r2SCAN+U predicts that Mg4Ni2PtO8 (Pmmm) has a ΔE_f of -2.08 eV atom⁻¹.